First-principles data

Formula & Symmetry & Theory & m$_{e}$* [m0] \\
\hline
monoclinic MgCdZn$_{2}$O$_{4}$ & Pm & r²SCAN & 0.22 \\